Crystal  Space group  Case  experimental value  Functional  Remark  Result
CdMg3Te4  P-4m2  Te vacancy (V_Te), 2g site at (0, 0.5, 0.63)  -  r2SCAN+rVV10 with HSE06 band edges  -  emission width at 300 K (hole capture at charge +1) 0.50 eV
Mn2CaP2(0001) slab  P-3m1  top layer a half layer of Ca, then P  -  r2SCAN  The ionisation energy lies outside the usual range, so it may be wrong  outer atoms move out from slab middle (Ca) -0.42 Å
D88 Zr5Si3  -  dilute Ag solute  -  r2SCAN  it replaces Si; with a chemical potential of -1.84 eV for the replaced atom  heat of solution from its element 0.88 eV
RhMg2Ca(100) slab  Pnma  top layer 2 Mg, then Rh  -  r2SCAN  -  tensile surface stress averaged over directions 0.4 N/m
B2S3  R-3c  -  B2S3 (phase not stated): formation enthalpy -240.6 kJ/mol (298 K)  r2SCAN+rVV10  -  energy of formation -0.40 eV/atom
AlLiK2H6  R-3m  Al on the Li site (Al_Li)  -  DD-RSH-CAM  further charges may be stable  transition level above valence band (+2/0) 3.59 eV; transition level below conduction band (+2/0) 1.57 eV
Pt7Ni2(10-11) slab  P-31m  top layer NiPt2, then 3 Pt  -  r2SCAN  -  moment within spheres of topmost atoms (Ni) 1.25 μB
HgNa4P2  R-3m  Hg vacancy (V_Hg), in the growth limit that most favours this defect  -  r2SCAN+rVV10 with HSE06 band edges  -  formation energy with Fermi level in mid gap 1.47 eV
PtCaP(001) slab  Pmc2_1  top layer a half layer of Ca, then Ca and P and, on the other side, top layer a half layer of Ca, then Pt  -  r2SCAN  -  mean surface energy 1.40 J/m²; mean tensile surface stress averaged over directions 0.7 N/m
bixbyite Sc2O3  -  Sc vacancy (V_Sc)  -  HSE06  the host may rearrange around v_Sc(+2); a lower state of v_Sc(+2) may be missing; shallow levels aren't counted  highest stable charge 2 e
ZnMg2P2  P3m1  Zn on the Mg site (Zn_Mg), Wyck. 1a, frac. coords. 0 0 0, most defect-favoring growth limit  -  r2SCAN with HSE06 band edges  -  formation energy with Fermi level in mid gap -0.01 eV
CH3O3PPb(10-10) slab  R-3  top layer H (out of H2O), then H, HC (out of H3CPO), H, H, CO, O (out of HO), H2P (out of H2CP), Pb, O, HO (out of H2O) and CO, from the bulk band edges  -  HSE06  -  electron affinity 1.52 eV